Computed values

| formula | system | theory | remark | atoms-in-molecules (AIM) charge on the Si undergoing attack [e] | QTAIM charge of the leaving C atom [e] |
|---|---|---|---|---|---|
| a-SiCN:H with 39 at.% H (modeled as Si36N22C28H54) | reaction Si-C + HCl → Si-Cl + H-C of one molecule with one Si-C bond, at one 1.85 Å bond picked as typical, with the attacked Si bonded to 1 H, 1 N and 2 C, and the leaving C to 1 H and 3 Si at angles of 106°, 110° and 116° to the bond, before the molecule comes | r2SCAN+rVV10 | the glass is a bond-switching model | 2.83 | -2.12 |